DFT (r2SCAN) predicts that the (100) surface of CaPt2Ga2 [P4/nmm] (4.1 Å film) has an average nearest-neighbour interatomic distance of 2.551 Å, a slab thickness between the outermost nuclei of 2.745 Å and a shortest nearest-neighbor distance of 2.459 Å.
DFT (r2SCAN) gives the (001) surface of Ca2CdO3 [Immm] (20.0 Å film) an IP of 3.50 eV.
DFT (PBEsol) gives a neutral O interstitial in CaH2ZnSiO5 [Cc] (40-atom cell, from the pure elements) a formation energy of 1.25 eV.
hybrid DFT (HSE06) predicts that Mg2YAs2 [P-3m1, trigonal] has a computed E_g of 0.00 eV.
r2SCAN+D3(BJ) predicts that MoVS3Se [Pm, monoclinic] has a formation enthalpy of -0.97 eV per atom.
hybrid DFT (HSE06) gives the (110) surface of Cu2SnS2Se [Cmc21] (5.8 Å film) an electron affinity (EA) of 4.20 eV.
DFT (PBEsol) predicts that the (11-20) surface of Fe2Co2Ni [R3m, rhombohedral] (t_film = 4.9 Å) has a D(E) averaged from about 0.2 eV below to about 0.2 eV above E_F of 1.218 states/eV per atom, a spin polarization near the Fermi level of -70.33 % and a highest spin moment of any atom of 2.929 Bohr magnetons.
r2SCAN+D3(BJ) predicts that neutral v_Se in Ag3VSe4 [P-43m, cubic] (relative to the pure elements, supercell of 32 atoms) has a formation energy of 1.62 eV.